Relaxed structures from a DFT study of Zn on Al's site at the Al core of the 30° Shockley partial in AlSb (F-43m)

They can include metastable forms and reference structures, such as a clean host or a free molecule. Learned potentials proposed many of the starting structures, and made any amorphous part.

The defect in the perfect supercell (Al287Sb288Zn, charge -1), relaxed in r2SCAN:
576
Lattice="22.7057 -21.4071 0 22.7057 21.4071 0 0 0 17.4789" pbc="T T T"
Sb 22.704 -18.733 0
Al 25.226 -17.84 0
Sb 17.659 -15.163 0
Sb 25.228 -15.164 0
Al 20.182 -14.272 0
Al 27.751 -14.271 0
Sb 12.614 -11.595 0
Sb 20.182 -11.595 0
Sb 27.751 -11.596 0
Al 15.136 -10.703 0
Al 22.706 -10.704 0
Sb 15.137 -8.027 0
Sb 22.705 -8.028 0
Sb 30.273 -8.026 0.004
Al 10.09 -7.134 0
Al 17.66 -7.135 0
Al 25.23 -7.137 0
Sb 10.091 -4.458 0
Sb 17.66 -4.459 0
Sb 25.232 -4.461 0
Sb 32.81 -4.469 -0.002
Al 5.042 -3.568 0
Al 12.614 -3.565 0
Al 20.184 -3.568 0
Al 27.758 -3.572 -0.001
Sb 5.045 -0.892 0
Sb 12.614 -0.89 0
Sb 20.184 -0.892 0
Sb 27.755 -0.894 0
Sb 35.317 -0.89 0.004
Sb 42.886 -0.896 -0.001
Al 7.567 0.002 0
Al 15.137 0.004 0
Al 22.708 -0.001 0
Al 30.28 -0.005 -0.001
Sb 7.569 2.677 0
Sb 15.137 2.679 -0.001
Sb 22.706 2.675 -0.001
Sb 30.276 2.673 0
Sb 37.842 2.676 0.001
Al 10.092 3.574 0
Al 17.66 3.573 -0.001
Al 25.23 3.567 0
Al 32.798 3.568 0
Al 40.364 3.567 0
Sb 10.094 6.247 -0.001
Sb 25.228 6.243 -0.001
Sb 32.796 6.245 0
Al 20.18 7.14 0
Al 27.751 7.135 0
Al 35.319 7.136 0
Al 12.616 7.152 -0.001
Sb 27.751 9.812 -0.001
Al 15.142 10.74 0.007
Al 22.7 10.704 0
Al 30.273 10.704 0
Sb 30.274 13.381 0
Al 17.627 14.254 0.008
Al 25.224 14.27 -0.001
Sb 25.226 16.947 -0.001
Al 20.168 17.832 -0.001
Al 22.7 21.404 0
Al 21.441 -17.841 2.184
Sb 21.443 -15.165 2.185
Sb 29.014 -15.162 2.184
Al 16.398 -14.272 2.185
Al 23.966 -14.272 2.185
Sb 16.398 -11.595 2.185
Sb 23.966 -11.596 2.185
Sb 31.54 -11.591 2.182
Al 11.352 -10.703 2.185
Al 18.921 -10.704 2.185
Al 26.491 -10.704 2.184
Sb 11.352 -8.026 2.184
Sb 18.921 -8.027 2.185
Sb 26.488 -8.028 2.187
Sb 34.065 -8.021 2.175
Al 36.606 -7.153 2.159
Al 13.875 -7.134 2.184
Al 21.445 -7.136 2.185
Al 29.013 -7.139 2.183
Sb 6.306 -4.459 2.184
Sb 13.876 -4.458 2.185
Sb 21.446 -4.461 2.185
Sb 29.017 -4.461 2.185
Sb 36.577 -4.468 2.175
Al 8.828 -3.566 2.185
Al 16.399 -3.566 2.185
Al 23.97 -3.57 2.185
Al 31.546 -3.576 2.175
Al 39.097 -3.578 2.176
Sb 1.26 -0.893 2.185
Sb 8.83 -0.891 2.185
Sb 16.399 -0.891 2.184
Sb 23.969 -0.893 2.185
Sb 31.538 -0.896 2.185
Sb 39.101 -0.898 2.182
Al 3.782 0 2.185
Al 11.352 0.003 2.185
Al 18.922 0.001 2.184
Al 26.494 -0.003 2.184
Al 34.06 0.001 2.184
Al 41.622 -0.005 2.183
Sb 3.784 2.676 2.185
Sb 11.353 2.678 2.184
Sb 18.922 2.676 2.184
Sb 26.491 2.674 2.184
Sb 34.057 2.679 2.187
Sb 41.625 2.673 2.184
Al 6.307 3.57 2.184
Al 13.876 3.574 2.184
Al 21.445 3.569 2.184
Al 29.015 3.566 2.184
Al 36.581 3.567 2.185
Sb 13.876 6.248 2.183
Sb 21.444 6.244 2.184
Sb 29.013 6.243 2.185
Sb 36.58 6.244 2.185
Al 8.832 7.142 2.183
Al 16.401 7.139 2.187
Al 23.966 7.136 2.184
Al 31.535 7.136 2.185
Sb 16.398 9.808 2.183
Sb 23.966 9.812 2.184
Sb 31.535 9.813 2.185
Al 11.36 10.713 2.176
Al 18.918 10.706 2.186
Al 26.488 10.704 2.184
Sb 18.924 13.38 2.183
Sb 26.489 13.38 2.184
Al 21.442 14.269 2.187
Al 29.011 14.272 2.184
Sb 21.441 16.946 2.183
Al 23.962 17.837 2.184
Sb 22.705 -18.733 4.37
Al 25.227 -17.839 4.37
Sb 17.659 -15.165 4.37
Sb 25.229 -15.163 4.37
Al 20.181 -14.273 4.37
Al 27.753 -14.27 4.369
Sb 12.613 -11.595 4.37
Sb 20.182 -11.596 4.37
Sb 27.753 -11.594 4.37
Al 15.136 -10.703 4.37
Al 22.705 -10.704 4.37
Al 30.279 -10.702 4.367
Sb 15.136 -8.027 4.37
Sb 22.704 -8.028 4.371
Sb 30.278 -8.026 4.369
Al 10.091 -7.134 4.369
Al 17.659 -7.135 4.37
Al 25.228 -7.137 4.371
Al 32.807 -7.14 4.361
Sb 10.091 -4.458 4.369
Sb 17.66 -4.459 4.37
Sb 25.231 -4.461 4.37
Sb 32.8 -4.462 4.368
Sb 40.362 -4.463 4.367
Al 5.043 -3.567 4.37
Al 12.614 -3.566 4.37
Al 20.184 -3.568 4.369
Al 27.756 -3.571 4.369
Al 35.327 -3.576 4.361
Sb 5.045 -0.891 4.37
Sb 12.614 -0.89 4.37
Sb 20.184 -0.893 4.369
Sb 27.753 -0.894 4.37
Sb 35.319 -0.896 4.369
Sb 42.886 -0.895 4.369
Al 7.568 0.002 4.37
Al 15.138 0.003 4.37
Al 22.708 -0.001 4.369
Al 30.278 -0.004 4.369
Al 37.842 -0.006 4.367
Sb 7.569 2.678 4.37
Sb 15.137 2.677 4.369
Sb 22.707 2.675 4.369
Sb 30.274 2.674 4.37
Sb 37.841 2.673 4.37
Al 10.092 3.573 4.369
Al 17.662 3.568 4.37
Al 25.23 3.567 4.369
Al 32.797 3.568 4.371
Al 40.364 3.565 4.369
Sb 10.093 6.247 4.369
Sb 17.662 6.241 4.37
Sb 25.229 6.243 4.369
Sb 32.796 6.245 4.371
Al 12.617 7.142 4.369
Al 20.183 7.136 4.37
Al 27.751 7.135 4.369
Al 35.319 7.136 4.37
Sb 12.616 9.816 4.367
Sb 20.184 9.811 4.369
Sb 27.751 9.812 4.369
Al 15.142 10.706 4.367
Al 22.705 10.703 4.37
Al 30.273 10.705 4.369
Sb 15.135 13.381 4.369
Sb 22.709 13.379 4.37
Sb 30.274 13.381 4.369
Al 17.659 14.266 4.367
Al 25.229 14.271 4.37
Sb 25.227 16.947 4.369
Al 20.177 17.834 4.369
Al 22.702 21.405 4.37
Al 21.442 -17.841 6.554
Sb 21.444 -15.165 6.554
Sb 29.014 -15.161 6.554
Al 16.397 -14.273 6.554
Al 23.967 -14.272 6.554
Sb 16.397 -11.596 6.554
Sb 23.968 -11.596 6.554
Sb 31.538 -11.592 6.555
Al 11.352 -10.702 6.554
Al 18.92 -10.704 6.554
Al 26.492 -10.703 6.555
Sb 11.352 -8.026 6.554
Sb 18.919 -8.028 6.554
Sb 26.492 -8.027 6.555
Sb 34.06 -8.025 6.555
Al 13.875 -7.134 6.554
Al 21.442 -7.136 6.555
Al 29.019 -7.138 6.555
Al 36.588 -7.14 6.555
Sb 6.307 -4.458 6.554
Sb 13.876 -4.459 6.554
Sb 21.445 -4.46 6.554
Sb 29.016 -4.461 6.555
Sb 36.579 -4.462 6.555
Al 8.829 -3.566 6.554
Al 16.399 -3.567 6.554
Al 23.969 -3.569 6.555
Al 31.543 -3.574 6.555
Al 39.103 -3.575 6.555
Sb 1.26 -0.893 6.554
Sb 8.83 -0.89 6.554
Sb 16.399 -0.891 6.554
Sb 23.968 -0.893 6.555
Sb 31.537 -0.895 6.555
Sb 39.102 -0.896 6.555
Al 3.782 0 6.554
Al 11.353 0.003 6.554
Al 18.923 -0.002 6.554
Al 26.492 -0.002 6.555
Al 34.062 -0.005 6.555
Al 41.624 -0.005 6.555
Sb 3.784 2.676 6.554
Sb 11.354 2.678 6.554
Sb 18.923 2.672 6.554
Sb 26.49 2.675 6.555
Sb 34.058 2.673 6.555
Sb 41.626 2.673 6.554
Al 6.307 3.57 6.554
Al 13.877 3.572 6.554
Al 21.446 3.567 6.554
Al 29.014 3.566 6.555
Al 36.581 3.565 6.555
Sb 13.877 6.246 6.554
Sb 21.446 6.242 6.554
Sb 29.012 6.243 6.554
Sb 36.58 6.242 6.554
Al 8.833 7.14 6.554
Al 16.401 7.137 6.554
Al 23.968 7.135 6.554
Al 31.534 7.138 6.555
Sb 16.399 9.811 6.554
Sb 23.969 9.811 6.554
Sb 31.535 9.814 6.554
Al 11.359 10.707 6.555
Al 18.922 10.703 6.554
Al 26.49 10.703 6.554
Sb 18.922 13.379 6.554
Sb 26.493 13.38 6.554
Al 21.443 14.269 6.554
Al 29.014 14.273 6.554
Sb 21.442 16.946 6.554
Al 23.963 17.837 6.554
Sb 22.705 -18.733 8.739
Al 25.227 -17.839 8.74
Sb 17.659 -15.165 8.739
Sb 25.229 -15.163 8.739
Al 20.181 -14.273 8.739
Al 27.753 -14.27 8.74
Sb 12.613 -11.595 8.739
Sb 20.182 -11.596 8.739
Sb 27.753 -11.594 8.74
Al 15.136 -10.703 8.739
Al 22.705 -10.704 8.739
Al 30.279 -10.702 8.742
Sb 15.136 -8.027 8.739
Sb 22.704 -8.028 8.738
Sb 30.278 -8.026 8.741
Al 10.091 -7.134 8.74
Al 17.659 -7.135 8.74
Al 25.228 -7.137 8.738
Al 32.807 -7.141 8.749
Sb 10.091 -4.458 8.739
Sb 17.66 -4.459 8.739
Sb 25.231 -4.461 8.739
Sb 32.8 -4.462 8.742
Sb 40.362 -4.463 8.743
Al 5.043 -3.567 8.739
Al 12.614 -3.566 8.739
Al 20.184 -3.569 8.74
Al 27.756 -3.571 8.741
Al 35.328 -3.577 8.75
Sb 5.045 -0.891 8.739
Sb 12.614 -0.89 8.739
Sb 20.184 -0.893 8.74
Sb 27.753 -0.894 8.739
Sb 35.319 -0.896 8.741
Sb 42.886 -0.895 8.74
Al 7.568 0.002 8.739
Al 15.137 0.003 8.739
Al 22.708 -0.001 8.74
Al 30.278 -0.004 8.741
Al 37.842 -0.006 8.742
Sb 7.569 2.678 8.739
Sb 15.137 2.677 8.74
Sb 22.706 2.675 8.74
Sb 30.275 2.674 8.739
Sb 37.841 2.673 8.74
Al 10.092 3.573 8.74
Al 17.662 3.567 8.738
Al 25.23 3.567 8.74
Al 32.797 3.568 8.738
Al 40.364 3.565 8.74
Sb 10.093 6.247 8.74
Sb 17.662 6.24 8.738
Sb 25.229 6.243 8.74
Sb 32.796 6.245 8.738
Al 12.617 7.142 8.741
Al 20.183 7.136 8.739
Al 27.751 7.135 8.74
Al 35.319 7.136 8.739
Sb 12.616 9.816 8.742
Sb 20.184 9.811 8.739
Sb 27.751 9.812 8.74
Al 15.142 10.706 8.741
Al 22.705 10.703 8.739
Al 30.273 10.705 8.74
Sb 15.135 13.38 8.739
Sb 22.709 13.379 8.738
Sb 30.274 13.381 8.74
Al 17.659 14.266 8.741
Al 25.229 14.271 8.738
Sb 25.227 16.947 8.74
Al 20.177 17.834 8.741
Al 22.702 21.405 8.74
Al 21.441 -17.841 10.924
Sb 21.443 -15.165 10.924
Sb 29.014 -15.162 10.925
Al 16.398 -14.272 10.924
Al 23.966 -14.272 10.924
Sb 16.398 -11.595 10.924
Sb 23.966 -11.596 10.924
Sb 31.54 -11.592 10.927
Al 11.352 -10.703 10.924
Al 18.921 -10.704 10.924
Al 26.491 -10.704 10.924
Sb 11.352 -8.026 10.924
Sb 18.921 -8.027 10.924
Sb 26.488 -8.028 10.922
Sb 34.066 -8.021 10.935
Al 36.606 -7.153 10.949
Al 13.875 -7.134 10.924
Al 21.445 -7.136 10.924
Al 29.013 -7.139 10.926
Sb 6.306 -4.459 10.924
Sb 13.876 -4.458 10.924
Sb 21.446 -4.461 10.924
Sb 29.017 -4.461 10.924
Sb 36.577 -4.469 10.936
Al 8.828 -3.566 10.924
Al 16.399 -3.566 10.924
Al 23.97 -3.57 10.925
Al 31.547 -3.576 10.935
Al 39.098 -3.579 10.934
Sb 1.26 -0.893 10.924
Sb 8.83 -0.891 10.924
Sb 16.399 -0.891 10.925
Sb 23.969 -0.893 10.925
Sb 31.538 -0.896 10.924
Sb 39.101 -0.898 10.927
Al 3.782 0 10.924
Al 11.352 0.003 10.924
Al 18.923 0.001 10.925
Al 26.494 -0.003 10.925
Al 34.06 0.001 10.925
Al 41.622 -0.005 10.926
Sb 3.784 2.676 10.924
Sb 11.353 2.678 10.924
Sb 18.922 2.676 10.925
Sb 26.491 2.674 10.925
Sb 34.057 2.678 10.922
Sb 41.625 2.673 10.925
Al 6.307 3.57 10.925
Al 13.876 3.574 10.924
Al 21.445 3.569 10.925
Al 29.015 3.566 10.925
Al 36.581 3.567 10.924
Sb 13.876 6.247 10.926
Sb 21.444 6.244 10.925
Sb 29.013 6.243 10.924
Sb 36.58 6.244 10.924
Al 8.832 7.142 10.926
Al 16.401 7.138 10.921
Al 23.966 7.136 10.925
Al 31.535 7.136 10.924
Sb 16.399 9.807 10.925
Sb 23.966 9.812 10.925
Sb 31.535 9.813 10.924
Al 11.36 10.712 10.933
Al 18.917 10.706 10.922
Al 26.488 10.704 10.924
Sb 18.925 13.38 10.925
Sb 26.489 13.38 10.925
Al 21.442 14.268 10.921
Al 29.011 14.272 10.925
Sb 21.441 16.946 10.926
Al 23.962 17.837 10.924
Sb 22.704 -18.733 13.109
Al 25.226 -17.84 13.109
Sb 17.66 -15.163 13.109
Sb 25.228 -15.164 13.109
Al 20.182 -14.272 13.109
Al 27.751 -14.271 13.109
Sb 12.614 -11.595 13.109
Sb 20.182 -11.595 13.109
Sb 27.751 -11.596 13.109
Al 15.136 -10.703 13.109
Al 22.706 -10.704 13.109
Al 30.276 -10.701 13.113
Sb 15.137 -8.027 13.109
Sb 22.706 -8.028 13.109
Sb 30.273 -8.026 13.106
Al 32.808 -7.153 13.141
Al 10.09 -7.134 13.109
Al 17.66 -7.135 13.109
Al 25.23 -7.137 13.109
Sb 10.091 -4.458 13.109
Sb 17.66 -4.459 13.109
Sb 25.232 -4.461 13.109
Sb 32.81 -4.469 13.111
Sb 40.357 -4.469 13.118
Al 5.042 -3.568 13.109
Al 12.614 -3.565 13.109
Al 20.184 -3.568 13.109
Al 27.758 -3.572 13.111
Al 35.34 -3.57 13.141
Sb 5.044 -0.892 13.109
Sb 12.614 -0.89 13.109
Sb 20.184 -0.892 13.109
Sb 27.755 -0.894 13.109
Sb 35.318 -0.89 13.106
Sb 42.886 -0.896 13.11
Al 7.567 0.002 13.109
Al 15.137 0.004 13.109
Al 22.708 -0.001 13.109
Al 30.28 -0.005 13.111
Al 37.84 -0.002 13.113
Sb 7.569 2.677 13.109
Sb 15.137 2.679 13.109
Sb 22.706 2.675 13.109
Sb 30.276 2.673 13.109
Sb 37.842 2.676 13.109
Al 10.092 3.573 13.109
Al 17.66 3.572 13.11
Al 25.23 3.567 13.109
Al 32.798 3.567 13.109
Al 40.364 3.567 13.109
Sb 10.094 6.247 13.11
Sb 17.658 6.246 13.11
Sb 25.228 6.243 13.109
Sb 32.796 6.245 13.109
Al 20.18 7.14 13.109
Al 27.751 7.135 13.109
Al 35.319 7.136 13.109
Al 12.615 7.152 13.11
Sb 12.62 9.822 13.118
Sb 20.178 9.814 13.11
Sb 27.751 9.812 13.109
Al 15.142 10.74 13.1
Al 22.7 10.704 13.109
Al 30.273 10.704 13.109
Sb 15.119 13.392 13.142
Sb 22.703 13.38 13.11
Sb 30.274 13.381 13.109
Al 17.627 14.254 13.101
Al 25.224 14.27 13.109
Sb 25.226 16.947 13.109
Al 20.167 17.832 13.11
Al 22.7 21.404 13.109
Al 21.444 -17.838 15.294
Sb 21.445 -15.162 15.294
Sb 29.011 -15.166 15.294
Al 16.398 -14.272 15.294
Al 23.967 -14.271 15.294
Sb 16.398 -11.595 15.294
Sb 23.967 -11.595 15.294
Sb 31.536 -11.6 15.294
Al 11.352 -10.703 15.294
Al 18.921 -10.703 15.294
Al 26.491 -10.703 15.294
Al 34.049 -10.666 15.294
Sb 11.352 -8.026 15.294
Sb 18.921 -8.027 15.294
Sb 26.49 -8.028 15.294
Sb 34.095 -8.014 15.294
Al 13.875 -7.134 15.294
Al 21.445 -7.136 15.294
Al 29.017 -7.14 15.294
Zn 36.581 -7.134 15.293
Sb 6.306 -4.459 15.294
Sb 13.876 -4.458 15.294
Sb 21.446 -4.46 15.294
Sb 29.02 -4.462 15.294
Sb 36.581 -4.497 15.294
Al 8.828 -3.566 15.294
Al 16.399 -3.566 15.294
Al 23.971 -3.57 15.294
Al 31.55 -3.578 15.294
Al 39.067 -3.571 15.294
Sb 1.258 -0.894 15.294
Sb 8.83 -0.89 15.294
Sb 16.399 -0.89 15.294
Sb 23.969 -0.893 15.294
Sb 31.54 -0.897 15.294
Sb 39.108 -0.891 15.294
Al 3.78 -0.002 15.294
Al 11.352 0.004 15.294
Al 18.923 0.001 15.294
Al 26.494 -0.003 15.294
Al 34.064 -0.002 15.294
Al 41.624 0.001 15.294
Sb 3.782 2.674 15.294
Sb 11.353 2.679 15.294
Sb 18.922 2.676 15.294
Sb 26.491 2.674 15.294
Sb 34.058 2.676 15.294
Sb 41.628 2.678 15.294
Al 6.304 3.567 15.294
Al 13.876 3.576 15.294
Al 21.445 3.57 15.294
Al 29.015 3.566 15.294
Al 36.581 3.567 15.294
Sb 13.876 6.249 15.294
Sb 21.443 6.245 15.294
Sb 29.013 6.243 15.294
Sb 36.581 6.244 15.294
Al 8.827 7.138 15.294
Al 23.965 7.137 15.294
Al 31.535 7.136 15.294
Al 16.397 7.151 15.294
Sb 16.388 9.821 15.293
Sb 23.965 9.812 15.294
Sb 31.535 9.813 15.294
Al 18.909 10.712 15.294
Al 26.487 10.704 15.294
Sb 18.908 13.385 15.294
Sb 26.489 13.38 15.294
Al 21.429 14.267 15.294
Al 29.01 14.272 15.294
Sb 21.439 16.945 15.294
Al 23.959 17.836 15.294
Al 32.808 -7.153 17.448
Al 35.34 -3.571 17.448
Sb 15.119 13.392 17.445
Al 30.276 -10.701 17.475
Sb 40.357 -4.468 17.47
Al 37.84 -0.002 17.475
Sb 17.658 6.246 17.477
Sb 12.619 9.822 17.47
Sb 20.179 9.814 17.477
Sb 22.703 13.38 17.477
